## double perovskite UMgSr2O6
DFT-HSE06 results
calculated E_g (direct): 4.04 eV
calculated band gap with SOC: 3.73 eV
calculated spin-orbit-corrected direct band-gap energy: 3.74 eV

## SrPb3F8 (I4/mmm)
DFT-r2SCAN results
calculated E_g (direct): 5.32 eV
calculated band gap with SOC: 4.70 eV

## BaLuCo4O7 (Pna21)
DFT-HSE06 results
calculated E_g (direct): 1.97 eV

## AgK2Cs3Cl6 (#12)
DFT-HSE06 results
calculated E_g (direct): 4.77 eV
calculated band gap with SOC: 4.73 eV

## AgInZrSe3 (P21/m)
r2SCAN+rVV10 results
calculated E_g (direct): 0.51 eV

## Bi2LiRb5 (#194)
r2SCAN+rVV10 results
calculated E_g (direct): 0.40 eV
calculated band gap with SOC: 0.00 eV

## TaU2S6 (#14)
DFT-HSE06 results
calculated E_g (direct): 0.74 eV

## U2LaCs3O9 (#164)
DFT-r2SCAN results
calculated E_g (direct): 2.07 eV
calculated band gap with SOC: 1.49 eV

## VCrTlCl6 (#163)
r2SCAN+U+rVV10 results
calculated E_g (direct): 0.96 eV
calculated band gap with SOC: 0.88 eV

## Cs3MnZr7Cl20 (R-3c)
DFT-HSE06 results
calculated E_g (direct): 1.99 eV
calculated band gap with SOC: 1.95 eV

## PaTlBr6 (#148)
DFT-HSE06 results
calculated E_g (direct): 3.04 eV
calculated band gap with SOC: 2.82 eV
calculated spin-orbit-corrected direct band-gap energy: 2.82 eV

## UCaSr2P4 (#10)
DFT-HSE06 results
calculated E_g (direct): 1.02 eV
calculated band gap with SOC: 0.34 eV
calculated spin-orbit-corrected direct band-gap energy: 0.79 eV